{"formula": "CaLa2Ni4Ga2", "sg": "C2/m", "xc": "DFT-PBEsol", "D(E) averaged from about 0.4 eV below to about 0.4 eV above EF [states/eV per atom]": 0.660}
{"formula": "magnesium tin indium selenide MgSnIn4Se8", "sg": "R3m, no. 160", "case": "point defect Sn_Se[0] (next to 3 In and 1 Mg), calculated in a cell of 28 atoms", "xc": "optPBE-vdW", "D(E) averaged from about 0.4 eV below to about 0.4 eV above EF [states/eV per atom]": 0.286}
{"formula": "NbAuAl intermetallic", "sg": "P-6m2, no. 187", "xc": "HLE17", "D(E) averaged from about 0.4 eV below to about 0.4 eV above EF [states/eV per atom]": 0.745}
{"formula": "Nb8NiPt3", "sg": "C2/m", "xc": "DFT-PBEsol", "D(E) averaged from about 0.4 eV below to about 0.4 eV above EF [states/eV per atom]": 0.785, "polycrystalline shear modulus in the Voigt-Reuss-Hill approximation [GPa]": 72.66, "polycrystalline Young's modulus (Hill) [GPa]": 196.3, "highest phonon frequency at q = 0 for the cell used in the calculation [cm-1]": 260.2, "energy of mixing ΔE_mix (reference states: Nb2Pt and Nb2Ni, both in space group Fmmm) [meV atom⁻¹]": -1.781, "Poisson's ratio (Voigt–Reuss–Hill average)": 0.351}
{"formula": "ordered Mn2FeGe0.5Si0.5", "sg": "P-4m2, no. 115", "xc": "DFT-PBEsol", "remark": "doubtful", "D(E) averaged from about 0.4 eV below to about 0.4 eV above EF [states/eV per atom]": 0.649, "degree of spin polarisation around EF [%]": 60.38, "largest local spin magnetic moment μ_spin [μB]": 2.326}
{"formula": "HfSnS3Te", "sg": "P3m1, no. 156", "xc": "optB88-vdW", "remark": "doubtful", "D(E) averaged from about 0.4 eV below to about 0.4 eV above EF [states/eV per atom]": 0.280}
{"formula": "ordered TaMoS1.5Se2.5", "sg": "P3m1, no. 156", "case": "point defect Ta_Mo[0] (site 2 of 2), calculated in a cell of 36 atoms", "xc": "HISS", "D(E) averaged from about 0.4 eV below to about 0.4 eV above EF [states/eV per atom]": 0.367}
{"formula": "Ta3V2C5", "sg": "R-3m", "xc": "r2SCAN-L", "D(E) averaged from about 0.4 eV below to about 0.4 eV above EF [states/eV per atom]": 0.451}
{"formula": "La2Ni3Ga2 intermetallic", "sg": "P21/m, no. 11", "xc": "DFT (LDA)", "D(E) averaged from about 0.4 eV below to about 0.4 eV above EF [states/eV per atom]": 0.680}
{"formula": "lanthanum platinum gold germanide La2PtAuGe4", "sg": "P-1, no. 2", "xc": "hybrid DFT (HSE06)", "remark": "doubtful", "D(E) averaged from about 0.4 eV below to about 0.4 eV above EF [states/eV per atom]": 0.290}
{"formula": "vanadium platinum silicide V2PtSi2", "sg": "P4/mbm, no. 127", "case": "point defect Cr_V, 1 in every 12 substituted", "xc": "DFT (r2SCAN)", "remark": "doubtful", "D(E) averaged from about 0.4 eV below to about 0.4 eV above EF [states/eV per atom]": 0.587, "degree of spin polarisation around EF [%]": 0.56, "total magnetic moment per cell [μB]": 1.911, "largest local spin magnetic moment μ_spin [μB]": 2.929}
{"formula": "La3Cu", "sg": "Pnma", "xc": "hybrid DFT (HSE06)", "D(E) averaged from about 0.4 eV below to about 0.4 eV above EF [states/eV per atom]": 0.949}
{"formula": "Pd2CoCuIn8 intermetallic", "sg": "I4/mmm, no. 139", "xc": "DFT (LDA)", "D(E) averaged from about 0.4 eV below to about 0.4 eV above EF [states/eV per atom]": 0.440}
{"formula": "Sc6AgTe2", "sg": "P-62m", "case": "neutral Ag-on-Te antisite, 27-atom cell", "xc": "HISS", "D(E) averaged from about 0.4 eV below to about 0.4 eV above EF [states/eV per atom]": 0.744}
{"formula": "ZrTaMo2S8", "sg": "P-6m2", "xc": "MS0", "D(E) averaged from about 0.4 eV below to about 0.4 eV above EF [states/eV per atom]": 0.280}
{"formula": "CuTeSe", "sg": "P213, no. 198", "xc": "rSCAN", "D(E) averaged from about 0.4 eV below to about 0.4 eV above EF [states/eV per atom]": 0.615}
{"formula": "In4Se3S2", "sg": "C2/m, no. 12", "case": "point defect Si_In (next to 3 S and 3 Se), 1 in every 12 substituted", "xc": "r2SCAN+SOC", "D(E) averaged from about 0.4 eV below to about 0.4 eV above EF [states/eV per atom]": 0.222}
{"formula": "iron gallium silicide Fe3GaSi2", "sg": "P6/mmm, no. 191", "case": "point defect Ga_Si[0], calculated in a cell of 36 atoms", "xc": "DFT-PBEsol", "D(E) averaged from about 0.4 eV below to about 0.4 eV above EF [states/eV per atom]": 0.597, "degree of spin polarisation around EF [%]": -51.77, "total magnetic moment per cell [μB]": 24.83, "largest local spin magnetic moment μ_spin [μB]": 1.486}
{"formula": "titanium copper antimonide TiCu2Sb", "sg": "P4/mmm, no. 123", "case": "point defect Va_Ti[0], calculated in a cell of 32 atoms", "xc": "SG4", "D(E) averaged from about 0.4 eV below to about 0.4 eV above EF [states/eV per atom]": 0.536}
{"formula": "InNiO3", "sg": "Pnma", "xc": "DFT (LDA)", "D(E) averaged from about 0.4 eV below to about 0.4 eV above EF [states/eV per atom]": 0.411, "largest local spin magnetic moment μ_spin [μB]": 0.000}
{"formula": "nickel silver zinc antimonide Ni10Ag2ZnSb3", "sg": "Pmm2, no. 25", "case": "pair in the close arrangement", "xc": "BEEF-vdW", "D(E) averaged from about 0.4 eV below to about 0.4 eV above EF [states/eV per atom]": 0.781}
{"formula": "InBi intermetallic", "sg": "P4/nmm, no. 129", "case": "point defect Se_In, 1 in every 16 substituted", "xc": "BEEF-vdW", "D(E) averaged from about 0.4 eV below to about 0.4 eV above EF [states/eV per atom]": 0.409}
{"formula": "scandium ruthenium phosphide Sc6RuP2", "sg": "P31m, no. 157", "case": "point defect Hf_Sc (11-fold site), 1 in every 18 substituted", "xc": "hybrid DFT (HSE06)", "D(E) averaged from about 0.4 eV below to about 0.4 eV above EF [states/eV per atom]": 0.557}
{"formula": "vanadium nickel telluride VNi2Te3", "sg": "P21/m, no. 11", "xc": "HSE06+D3(BJ)", "D(E) averaged from about 0.4 eV below to about 0.4 eV above EF [states/eV per atom]": 0.376}